Calculated properties

compound & symmetry & functional & theoretical band gap [eV] \\
\hline
CsHg & #2 & HSE & 0.00 \\